Computed values

| Crystal | Space group | Case | Method | Work of adhesion at the interface with Mg(0001) calculated with the r2SCAN functional [J m⁻²] | Adhesion-to-cohesion ratio for contact with magnesium (0001) at the r²SCAN level |
|---|---|---|---|---|---|
| tetragonal O1 Sc3 Zr1 | P4/mmm, tetragonal | partner: Mg(0001) | r²SCAN | 2.06 | 1.69 |